Task: estimate the MS0 result for monoclinic C2H3AuClN (space group P2_1/m) (P = 0.5 GPa).
Answer: theoretical energy band gap 3.46 eV

Q: What does evGW0@PBEsol give for monoclinic sodium octafluorotantalate (Na3TaF8) (space group C2/c)?
A: The theoretical energy band gap is 10.12 eV.

Q: What does HSE06+D3 give for C6F8O4 (space group P-1) (+3% uniaxial strain along [100])?
A: The theoretical energy band gap is 4.49 eV.

Q: What does SCAN0 give for tetragonal sodium orthotantalate (Na3TaO4) (space group I-42m)?
A: The theoretical energy band gap is 6.31 eV.

Task: estimate the HSE06 hybrid DFT result for rhombohedral CuPdSn6 (space group R-3).
Answer: theoretical energy band gap 0.00 eV

Q: What does r2SCAN+D3(BJ) give for triclinic C20H19NO4 (space group P-1) ((010) biaxial strain, ε∥ = -3.6%, ε⊥ = 0)?
A: The theoretical energy band gap is 2.04 eV.

Q: What does LAK give for Sc4YN5 (space group I4/m)?
A: The theoretical energy band gap is 0.64 eV.

Q: What does r2SCAN meta-GGA give for tetragonal BaLa2CdS5 (space group I4/mcm)?
A: The theoretical energy band gap is 1.59 eV.

Q: What does HSE06 hybrid DFT give for tetragonal TiNbN2 (space group P4/mmm) ((001) biaxial strain, ε∥ = +1.6%, ε⊥ = 0)?
A: The theoretical energy band gap is 0.00 eV.

Task: estimate the HSE06 hybrid DFT result for Mg3STe2 (space group Imm2).
Answer: theoretical energy band gap 2.82 eV

Task: estimate the HSEsol result for Ca3GeO5 (space group P-43m) (-1.5% biaxial strain in the (001) plane).
Answer: theoretical energy band gap 3.95 eV

Q: What does r2SCAN meta-GGA give for tetragonal CaAuGa3 (space group I4mm)?
A: The theoretical energy band gap is 0.00 eV.